Computed values

We ran r²SCAN+rVV10 on Ga17.4Si10.2W6.5O65.9 glass (remark: a learned potential made the glass; this method failed its lab check; its conductivities tend to be low) and found that its thermal conductivity (Allen-Feldman, 600 K) is 0.628 W/mK.